DFT results

Compound; Space group; System; Functional; Remark; Result
Ba2Fe2N3; Cmce; (110) surface, ending in Ba over Fe; r2SCAN; -; work function 2.4 eV
scheelite GeHfO4; -; chlorine substituting for oxygen; r2SCAN with HSE06 band edges; -; "transition level above valence band (+1/-1) 4.75 eV; transition level below conduction band (+1/-1) 1.46 eV"
Br4GaNa; Pnma; (011) face, terminated by Br over Br and Br, from the bulk band edges; r2SCAN+rVV10; -; electron affinity 3.3 eV
Cu2Cd0.5Mn0.5GeS4; Pmn21; random alloy; r2SCAN; -; "mixing energy 1.3 meV/atom; interaction parameter 0.041 eV per shared site; net spin moment 0.00 μB/atom; density 4.40 g/cm³; volume above Vegard's law 0.0 %"
Sr3Hg2; P4/mbm; (110) surface, ending in half a plane of Sr over Sr; r2SCAN; -; tensile surface stress averaged over directions 0.4 N/m
AuGeY; P63mc; (10-10) face, terminated by a half layer of Y over AuGe; r2SCAN; -; tensile surface stress averaged over directions -0.8 N/m
As3BiGa4; P-43m; (111) face, terminated by a half layer of Ga over BiAs3; r2SCAN+rVV10; -; work function 4.7 eV
CuAlGeSe4; I-4; (110) surface, ending in half a plane of AlSe2 over Se; r2SCAN; -; tensile surface stress averaged over directions 0.3 N/m
gamma-O2Te; -; tin substituting for tellurium; HSE06; further charges may be stable; "transition level above valence band (0/-2) 2.29 eV; transition level below conduction band (0/-2) 1.95 eV"
BaPt2S3; P41212; vanadium substituting for platinum, defect formation energy minimized over growth conditions; r2SCAN with HSE06 band edges; further charges may be stable; "formation energy with Fermi level at valence band top (charge +3) 0.91 eV; formation energy with Fermi level at valence band top (charge +2) 0.65 eV; formation energy with Fermi level at valence band top (charge +1) 0.92 eV; formation energy with Fermi level at valence band top (charge 0) 1.59 eV; formation energy with Fermi level at valence band top (charge -1) 3.43 eV"
KSb; P21/c; Sb vacancy, site 4e at 0.32 0.6 0.29; r2SCAN+rVV10 with HSE06 band edges; further charges may be stable; emission width at 300 K (hole capture at charge -1) 0.24 eV
GeO5Pb3; P21; oxygen self-interstitial, defect formation energy minimized over growth conditions; r2SCAN with HSE06 band edges; further charges may be stable; "formation energy with Fermi level at valence band top (charge +2) 0.36 eV; formation energy with Fermi level at valence band top (charge +1) 1.08 eV; formation energy with Fermi level at valence band top (charge 0) 1.82 eV; formation energy with Fermi level at valence band top (charge -2) 4.71 eV"
BGeLiO4; I-4; vacancy on the germanium sublattice; r2SCAN with HSE06 band edges; -; "transition level above valence band (+1/0) 2.23 eV; transition level below conduction band (+1/0) 4.55 eV; transition level above valence band (-3/-4) 4.75 eV; transition level below conduction band (-3/-4) 2.04 eV"
BaNbO6Sb; P-31c; potassium substituting for barium, defect formation energy minimized over growth conditions; r2SCAN with HSE06 band edges; -; "formation energy with Fermi level at valence band top (charge +1) 1.96 eV; formation energy with Fermi level at valence band top (charge 0) 2.12 eV; formation energy with Fermi level at valence band top (charge -1) 3.09 eV"
CrTe6V2; C2/m; -; r2SCAN+rVV10; -; volume 26 Å³ per atom
AlCo4Ga3; P4/mmm; (001) face, terminated by a half layer of Ga over Co, Ga, Co and Al; r2SCAN; -; moment within spheres of topmost atoms (Co) 0.87 μB